First-principles data

crystal & space group & system & theory & remark & result \\
\hline
sodium silver titanium fluoride NaAgTiF6 & P-31c & compare: mixture & LDA & - & V0 (LDA) 13.01 A^3/atom; LDA-calculated formation enthalpy ΔHf at 0 K -2.893 eV atom⁻¹ \\
beta-Mg3As2 & P-3m1 & - & r2SCAN, Reuss's bound at 300 K & - & r2SCAN Reuss-averaged bulk modulus at 300 K 55 GPa \\
RbP2N3S & Pma2 & - & r2SCAN+rVV10 & - & bulk modulus 59 GPa \\
Rh2VSi & I4/mmm & - & PBE & - & calculated electronic band gap 0.0 eV \\
rubidium lithium iridium fluoride Rb2LiIrF6 & Fm-3m & - & DD-r2SCANH with spin-orbit coupling & - & energy by which the lowest direct gap exceeds the band gap with the DD-r2SCANH functional 0.00 eV \\
rubidium indium phosphide Rb3InP2 & Ibam & - & HSE06 & - & calculated smallest direct band-gap energy Eg,dir 1.27 eV \\
BaTh(PO4)2 & C2/c & - & r2SCAN+rVV10 & - & cell volume per atom 13 A^3/atom \\
lanthanum magnesium hydride LaMg2H7 & P4_12_12 & - & HSE06 & - & calculated smallest direct band-gap energy Eg,dir 2.27 eV \\
MnSb2S4 & Ibam & - & r2SCAN+rVV10 & - & net magnetization 0.0 Bohr magnetons per atom \\
sodium zinc oxide Na2Zn2O3 & P2_1/c & - & r²SCAN & - & formation energy -1.6 eV atom⁻¹ \\
RbGd3N2F4 & P-3m1 & - & r2SCAN+rVV10 & - & net magnetization 0.0 Bohr magnetons per atom \\
dysprosium sulfide Dy2S3 & R32 & - & r²SCAN & 4f moments left out & net magnetization 0.0 Bohr magnetons per atom \\